crystal	space group	method	remark	result	experiment
CuGa2AsTe2	I-4m2, No. 119	strained cells' stresses (r2SCAN+rVV10)	-	longitudinal modulus, as AMSET was given it 106 GPa	-
Cd2MnTe3	P3m1, No. 156	Boltzmann equation in the hybrid HSE06	without scattering by spins	ratio of the best direction's lattice thermal conductivity to the worst's at 300 K by the Boltzmann equation in HSE06 1.16; lattice thermal conductivity in its worst direction at 300 K by the Boltzmann equation in HSE06 5.40 W/(m K); mean lattice thermal conductivity in HSE06 at 300 K 5.97 W/(m K)	-
germanium (211) surface	-	r²SCAN	-	surface energy 1.2 J/m2	Ge (Fd-3m): surface energy 1.06 J/m² ({111} implied)
Tl3TaO4	P63	r²SCAN	-	theoretical band gap 3.2 eV	-